Simulation summary

DFT-PBEsol gives TaNi2P2 (P-3m1, no. 164) a V/N of 13.2 Å^3/atom.
DFT-PBEsol gives ZnSnO3 (P4/mbm, no. 127) a V/N of 11.8 Å^3/atom.
optPBE-vdW gives SnGeSSe3 (P2_1/m, no. 11) (biaxially strained by +3% in the (100) plane) a V/N of 25.9 Å^3/atom.
SCAN predicts that Mg2HgMnTe4 (P3m1, no. 156) (remark: not the ground state) has a V/N of 33.2 Å^3/atom.